We ran r2SCAN on DyZr3N2 (P2_1/c) and found that its E_form is -1.31 eV/atom.
We ran r2SCAN on the (100) surface of Fe6GaAl5 (Cmmm) and found that its surface energy is 1.84 J/m2.
When GGG (gadolinium gallium garnet) is calculated with r2SCAN, the shear modulus is 87 GPa and the E is 223 GPa. In the lab, Gd3Ga5O12 (Ia-3d) shows a shear modulus of 88.25 GPa (garnet, single crystal, 298 K, Hill average of single-crystal constants, adiabatic, ultrasonic pulse) and a Young's modulus of 226.2 GPa (garnet, 298 K, Hill average of single-crystal stiffnesses).
We ran r2SCAN on ScAgC (P4/mmm) and found that its E_form is -0.37 eV/atom.
We ran HSE06 on double perovskite LiLa2MoO6 and found that its calculated band gap Eg is 1.64 eV.
We ran r2SCAN+rVV10 on In3NbS6 (P1) (remark: the magnetic order is undecided) and found that its magnetization M is 0.00 Bohr magnetons per atom.
We ran r2SCAN on the (102) face of TiCo2Be (P4/mmm) and found that its surface energy is 2.61 J/m2.
When NaTa3O5F (Immm) is calculated with r2SCAN, the incompressibility is 180 GPa.
When MgSc3GeN5 (Pm) is calculated with r2SCAN, the volume per atom is 11.6 A^3/atom.
When CsFeO2 (Cc) is calculated with HSE06, the calculated direct gap Eg^dir is 4.86 eV, the D_calc is 4.94 g cm⁻³ and the E_hull (compound itself excluded from the hull) is -117 meV per atom.
When V2(CN2)N2 (C2/m) is calculated with r2SCAN, the E_form is -0.59 eV/atom.
When MnFeAs (P-62m) is calculated with r2SCAN, the E_form is -0.21 eV/atom.